Computed values

compound; symmetry; case; theory; result
Pd4CoNi; P4/nmm; -; EAM (force field); "VRH shear modulus G 55.47 GPa; isotropic Young's modulus in the Voigt–Reuss–Hill (VRH) scheme 151.1 GPa; C11 272.1 GPa; C12 115.8 GPa; C13 163.0 GPa; C33 217.3 GPa"
TaCoNiAl; R-3m; periodic 2/2 multilayer; PET-OMat-S (machine-learned potential); "VRH shear modulus G 53.98 GPa; isotropic Young's modulus in the Voigt–Reuss–Hill (VRH) scheme 148.2 GPa; Voigt-Reuss-Hill Poisson ratio ν_VRH 0.373; longitudinal acoustic velocity (polycrystalline average) 5.114 km/s; aggregate shear-wave velocity VS 2.300 km/s; θD from the mean sound velocity 326.4 K"
NbCoNi4; F-43m; -; PET-OMat-S (machine-learned potential); "VRH shear modulus G 101.7 GPa; isotropic Young's modulus in the Voigt–Reuss–Hill (VRH) scheme 262.6 GPa; C11 327.5 GPa; C12 151.1 GPa; C44 111.8 GPa; highest Γ-point phonon frequency of the simulation cell 438.2 1/cm"
Co3Pt; P4/mmm; -; MACE-MPA-0 (machine-learned potential); "VRH shear modulus G 107.5 GPa; isotropic Young's modulus in the Voigt–Reuss–Hill (VRH) scheme 277.3 GPa; C11 406.0 GPa; C12 79.49 GPa; C13 176.7 GPa; C33 298.0 GPa"
CrMoAs4; P-6m2; periodic 1/1 multilayer; PBEsol; "VRH shear modulus G 47.67 GPa; isotropic Young's modulus in the Voigt–Reuss–Hill (VRH) scheme 125.4 GPa; highest Γ-point phonon frequency of the simulation cell 385.0 1/cm; Voigt-Reuss-Hill Poisson ratio ν_VRH 0.316; longitudinal acoustic velocity (polycrystalline average) 5.030 km/s; aggregate shear-wave velocity VS 2.610 km/s"
CaYPd4Si2P2; P4mm; periodic 1/1 multilayer; SevenNet-l3i5 (machine-learned potential); "VRH shear modulus G 37.40 GPa; isotropic Young's modulus in the Voigt–Reuss–Hill (VRH) scheme 102.0 GPa; Voigt-Reuss-Hill Poisson ratio ν_VRH 0.364; longitudinal acoustic velocity (polycrystalline average) 5.173 km/s; aggregate shear-wave velocity VS 2.395 km/s; θD from the mean sound velocity 311.6 K"
LaPdAlGa; C2/m; periodic 2/2 multilayer; PET-MAD-S 1.6 (machine-learned potential); "VRH shear modulus G 24.72 GPa; isotropic Young's modulus in the Voigt–Reuss–Hill (VRH) scheme 66.56 GPa; Voigt-Reuss-Hill Poisson ratio ν_VRH 0.347; longitudinal acoustic velocity (polycrystalline average) 4.001 km/s; aggregate shear-wave velocity VS 1.939 km/s; θD from the mean sound velocity 232.9 K"
Co4PtNi; P6/mmm; -; PET-OMat-S (machine-learned potential); "VRH shear modulus G 72.09 GPa; isotropic Young's modulus in the Voigt–Reuss–Hill (VRH) scheme 192.2 GPa; C11 337.4 GPa; C12 137.4 GPa; C13 103.7 GPa; C33 359.7 GPa"
FePd2Cu; P4/mmm; -; MACE-MPA-0 (machine-learned potential); "VRH shear modulus G 59.04 GPa; isotropic Young's modulus in the Voigt–Reuss–Hill (VRH) scheme 157.6 GPa; C11 232.1 GPa; C12 86.85 GPa; C13 147.7 GPa; C33 214.2 GPa"
ordered MgAgAs0.5P0.5; P4/nmm; periodic 2/2 multilayer; PET-OMAD-S (machine-learned potential); "VRH shear modulus G 30.79 GPa; isotropic Young's modulus in the Voigt–Reuss–Hill (VRH) scheme 81.45 GPa; C11 131.4 GPa; C12 30.87 GPa; C13 60.59 GPa; C33 124.6 GPa"
ordered Si0.5Sn0.25Ge0.25; P-4m2; periodic 2/2 multilayer; r2SCAN; "VRH shear modulus G 50.68 GPa; isotropic Young's modulus in the Voigt–Reuss–Hill (VRH) scheme 123.3 GPa; Voigt-Reuss-Hill Poisson ratio ν_VRH 0.217; Vickers hardness HV from an empirical formula 7.652 GPa; longitudinal acoustic velocity (polycrystalline average) 5.742 km/s; aggregate shear-wave velocity VS 3.452 km/s"
KRbBr2F2; Cmmm; 1 + 1 superlattice; PET-MAD-S 1.6+D3(BJ) (machine-learned potential); "VRH shear modulus G 9.39 GPa; isotropic Young's modulus in the Voigt–Reuss–Hill (VRH) scheme 25.07 GPa; Voigt-Reuss-Hill Poisson ratio ν_VRH 0.335; longitudinal acoustic velocity (polycrystalline average) 3.245 km/s; aggregate shear-wave velocity VS 1.617 km/s; θD from the mean sound velocity 185.1 K"